Simulation summary

compound	system	method	remark	result
amorphous InGaZnO$_4$ cooled from the melt at 3 K/ps	O atom (bonded to 2 In and 1 Zn; 3.64 Å from the defect) at an O vacancy holding one H (charge +1; as H on metal; the missing O was bonded to 2 Ga and 1 Zn; nearest metals Ga at 1.8 Å, Ga at 2.0 Å, Zn at 2.7 Å, Zn at 2.9 Å and Zn at 3.2 Å)	LAK on r2SCAN geometries	such values missed their lab check; a learned potential made the glass	nuclear quadrupole coupling constant C_Q of ¹⁷O 4.27 MHz
α-cristobalite SiO2(101) with 4.9 single silanols per nm²	Si atom (in C2H6NSi; bonded to H, N and C, and to O of the surface) of the adsorbed product of the step O-SiH(NMe2)2* → O-SiH(NMeCH2)* + HNMe2 (earlier: SiH(NMe2)3 binds at O-H and loses NMe2 as HNMe2), coverage 0.61 per nm²	r2SCAN ΔSCF on r2SCAN+rVV10 geometries	not checked against measurements; the product may have lower forms	core-level Si 2p3/2 binding-energy shift (relative to Si bonded to H and 3 N in gaseous SiH(NMe2)3) 1.38 eV; initial-state part of the Si 2p3/2 shift (relative to Si bonded to H and 3 N in gaseous SiH(NMe2)3) 1.78 eV; final-state (screening) part of the Si 2p3/2 shift (relative to Si bonded to H and 3 N in gaseous SiH(NMe2)3) -0.40 eV